DFT results

r2SCAN on HSE06 geometries predicts that Ga on Ge's site in rutile GeO2 [P42/mnm] (charge 0, spin 1/2, about Cs symmetry, nucleus: Ge with 6 O at 1.83 to 1.97 Å, 1.97 Å from the atom with the most spin) has a CQ(⁷³Ge) of 18.5 MHz and a net unpaired spin inside the atomic Voronoi polyhedron of -0.007 electrons.